DFT results

## Y2Cu3Al (P6_3/mmc)
DFT (r2SCAN) results
mean Bader basin volume (Y): 16.1 Å³
mean Bader basin volume (Cu): 19.2 Å³
mean Bader basin volume (Al): 15.3 Å³